{"formula": "ZrGa/c-BN(001) Schottky junction", "xc": "r²SCAN with HSE06 band edges", "remark": "this method failed its lab check", "n-type SBH [eV]": 2.71, "p-type SBH [eV]": 3.07}
{"formula": "cubic CdF2(111)/fluorite CaF2(111)", "xc": "r²SCAN+rVV10 with HSE06 band edges", "remark": "this method missed its lab check", "valence band offset Ev(CdF2) − Ev(CaF2) [eV]": 0.29}
{"formula": "WSi2(110) (molybdenum disilicide type)–Cu(111) interface", "xc": "r²SCAN+rVV10", "work of interfacial separation per unit area [J/m²]": 3.33, "interfacial work of adhesion (bounded above by 2γ of the metal) [J/m²]": 3.33, "contact angle (CA) [deg]": 37, "interlayer distance at the interface [Å]": 2.11}
{"formula": "CoSi2/Si(110) Schottky junction, with Li segregated at the interface", "xc": "r2SCAN", "energy per unit interface area [J/m²]": 0.86}